Computed values

Task: estimate the PBEsol result for orthorhombic Ta$_{4}$Ni (Fmmm, No. 69).
Answer: mean density of states in a window of roughly ±0.2 eV centred on E$_{F}$ 1.119 states/eV per atom